Computed values

compound & space group & system & functional & remark & result \\
\hline
Bi_i in amorphous Ta₅₀C₂₅N₂₅ & - & initially placed in the largest voids and relaxed, averaged over sites & RPBE on r2SCAN geometries & not checked against measurements; a learned potential made the glass; an estimate, as the glass settled further at some sites & solution energy (against bulk Bi) 2.83 eV \\
TiAl & P4/mmm & interstitial Ar, most stable site, Ar next to 1 Al and 4 Ti, host Al displaced off the lattice sites, Ar taken from Ar gas & r²SCAN & not checked against measurements; run without spin, though r2SCAN would give the crystal moments & solution energy (without zero-point energy) 8.52 eV; solution energy (with zero-point energy) 8.58 eV \\
cubic Ni₃Si & #221 & Cu substituting for Si, rich limits from the elemental reference phases or the onset of spontaneous vacancy formation, neglecting secondary compound phases & optB86b-vdW on r2SCAN geometries & not checked against measurements & solution energy (Ni-rich, Cu from bulk Cu) 0.42 eV; solution energy (Si-rich, Cu from bulk Cu) 2.23 eV \\
cubic WN & #221 & Y substituting for W, rich limits from the elemental reference phases or the onset of spontaneous vacancy formation, neglecting secondary compound phases & r²SCAN & not checked against measurements & solution energy (W-rich, Y from bulk Y) 1.09 eV; solution energy (N-rich, Y from bulk Y) 0.14 eV \\
Ta4N5 & I4/m & interstitial K & PBEsol on r2SCAN geometries & not checked against measurements & solution energy (against bulk K) 4.01 eV \\
TaN & P-62m & Mg on Ta's site, the lowest of the inequivalent sites, rich limits set by the pure elements or spontaneous vacancies, ignoring other compounds & PBEsol on r2SCAN geometries & not checked against measurements; may not be converged with the cell's size & solution energy (Ta-rich, Mg from bulk Mg) 0.67 eV; solution energy (N-rich, Mg from bulk Mg) -2.02 eV \\
hexagonal V₂AlC & #194 & Ir substituting for vanadium & RPBE on r2SCAN geometries & not checked against measurements & solution energy (against bulk Ir and bulk V) 1.37 eV \\
tetragonal WSi₂ & #139 & Nb substituting for Si & PBEsol on r2SCAN geometries & not checked against measurements; may not be converged with the cell's size & solution energy (against bulk Nb and bulk Si) 2.93 eV \\
hexagonal Ti₅Si₃ & #193 & F interstitial defect, lowest-energy site, F coordinated by 6 Ti, F from HF with H₂ released & r2SCAN+rVV10 on rescaled r2SCAN geometries & not checked against measurements & solution energy (without zero-point energy) -1.55 eV; solution energy (with zero-point energy from r2SCAN) -1.62 eV \\
hexagonal TaB₂ & #191 & Pd substituting for Ta & r²SCAN & not checked against measurements; the ideal crystal is unstable in this method & solution energy (against bulk Pd and bulk Ta) 2.36 eV \\
cubic HfC & #225 & Ag interstitial defect & optB86b-vdW on r2SCAN geometries & not checked against measurements; it pushes an atom of C off its site & solution energy (against bulk Ag) 8.29 eV \\
amorphous GeS₂ network & - & one N2 molecule, lowest-energy site in one cell, centered 3.78 Å from the nearest atom of the pristine glass, shortest contact N–S 3.28 Å & rev-vdW-DF2 on r2SCAN+rVV10 geometries & not checked against measurements; a learned potential made the glass & solution energy (from the free gas, negative if bound) -0.29 eV \\
cubic ZrC & #225 & Sb substituting for C & PBEsol on r2SCAN geometries & not checked against measurements & solution energy (against bulk Sb and diamond) 4.94 eV \\
hexagonal Pd₂Si & #189 & helium trapped by the silicon vacancy, the lowest of the inequivalent Si sites, He coordinated by 9 Pd, vacancy formation included, He referenced to He gas, removed Si to the pure element & RPBE on rescaled r2SCAN geometries & not checked against measurements & solution energy (without zero-point energy) 3.43 eV; solution energy (with zero-point energy from r2SCAN) 3.49 eV \\
Be_i in amorphous Ni₅₀Ta₅₀ & - & initially placed in the largest voids and relaxed, averaged over sites & PBEsol on r2SCAN geometries & not checked against measurements; a learned potential made the glass & solution energy (against bulk Be) -0.11 eV; solution energy at the easiest hop's saddle (against bulk Be) 1.13 eV \\
cubic OsAl & #221 & Ti substituting for Al & optB86b-vdW on r2SCAN geometries & not checked against measurements & solution energy (against bulk Ti and bulk Al) -0.93 eV \\
an extra Sn atom in amorphous HfO2 & - & charge 0, mean over cells' lowest sites & r2SCAN+rVV10 on r2SCAN geometries & not checked against measurements; a learned potential made the glass; the glass settled further in some cells & solution energy (against bulk Sn) 2.11 eV; solution energy (against a free Sn atom) -1.28 eV \\
IrSi & Pnma & Cd on Ir's site, rich limits set by the pure elements or spontaneous vacancies, ignoring other compounds & optB86b-vdW on r2SCAN geometries & not checked against measurements & solution energy (Ir-rich, Cd from bulk Cd) 1.62 eV; solution energy (Si-rich, Cd from bulk Cd) 0.32 eV \\
tetragonal Nb₄N₃ & #139 & Ir substituting for Nb, lowest-energy inequivalent site & optB86b-vdW on r2SCAN geometries & not checked against measurements & solution energy (against bulk Ir and bulk Nb) 3.14 eV \\
TiSi & Pnma & Co on Ti's site & PBEsol on r2SCAN geometries & not checked against measurements & solution energy (against bulk Co and bulk Ti) 2.31 eV \\
amorphous As2Se3 & - & one H2 molecule, at one cell's lowest site, centred 3.15 Å from the nearest atom of the undisturbed glass, closest contact H to As 3.14 Å & r2SCAN on r2SCAN+rVV10 geometries & not checked against measurements; a learned potential made the glass & solution energy (from the free gas, negative if bound) -0.02 eV \\
hexagonal HfB₂ & #191 & W interstitial defect & PBEsol on r2SCAN geometries & not checked against measurements; may not be converged with the cell's size; it pushes an atom of B off its site & solution energy (against bulk W) 13.76 eV \\
hexagonal TiB₂ & #191 & Li interstitial defect & PBEsol on r2SCAN geometries & not checked against measurements; may not be converged with the cell's size & solution energy (against bulk Li) 6.28 eV \\
an extra Ta atom in organosilicate glass (SiCOH) with two methyl groups to three Si & - & charge +2, Fermi level at mid-gap, mean over cells' lowest sites & r²SCAN & not checked against measurements; the glass is a bond-switching model & solution energy (against bulk Ta) 5.39 eV; solution energy (against a free Ta atom) -2.52 eV \\
cubic Pt & #225 & bound vacancy–bromine pair, Br neighboring 12 Pt, incl. vacancy formation, μ_Br from HBr with H₂ as product & r2SCAN+rVV10 on rescaled r2SCAN geometries & not checked against measurements; run without spin, though r2SCAN would give the crystal moments & solution energy (without zero-point energy) 3.25 eV; solution energy (with zero-point energy from r2SCAN) 3.25 eV \\
cubic AuAl₂ & #225 & bromine trapped by the gold vacancy, relative to the defect-free crystal, Br adjacent to 8 Al, HBr as Br source and H₂ as by-product, pure Au as reservoir for the removed Au & RPBE on rescaled r2SCAN geometries & not checked against measurements & solution energy (without zero-point energy) 3.65 eV; solution energy (with zero-point energy from r2SCAN) 3.64 eV \\
an extra Rh atom in amorphous GeSe & - & charge +1, Fermi level at mid-gap, mean over cells' lowest sites & HSE06 on r2SCAN geometries & not checked against measurements; a learned potential made the glass & solution energy (against a free Rh atom) -5.56 eV \\
hexagonal TaSi₂ & #180 & C interstitial defect, lowest-energy site, C coordinated by 2 Si and 1 Ta, C from CH₄ with H₂ as by-product & PBEsol on rescaled r2SCAN geometries & not checked against measurements & solution energy (without zero-point energy) 4.75 eV; solution energy (with zero-point energy from r2SCAN) 4.23 eV \\
cubic PtAl₂ & #225 & In substituting for Pt & PBEsol on r2SCAN geometries & not checked against measurements & solution energy (against bulk In and bulk Pt) 3.04 eV \\
Al3Sc & Pm-3m & Sb on Al's site, rich limits set by the pure elements or spontaneous vacancies, ignoring other compounds & RPBE on r2SCAN geometries & not checked against measurements & solution energy (Al-rich, Sb from bulk Sb) 0.88 eV; solution energy (Sc-rich, Sb from bulk Sb) 0.30 eV \\
Li_i in amorphous Ta₄₀W₃₅Si₂₅ & - & initially placed in the largest voids and relaxed, averaged over sites & r²SCAN & not checked against measurements; a learned potential made the glass; the glass settled further at some sites & solution energy (against bulk Li) 0.86 eV \\
cubic TiC & #225 & Pd substituting for Ti, rich limits from the elemental reference phases or the onset of spontaneous vacancy formation, neglecting secondary compound phases & r²SCAN & not checked against measurements & solution energy (Ti-rich, Pd from bulk Pd) 3.88 eV; solution energy (C-rich, Pd from bulk Pd) 3.08 eV \\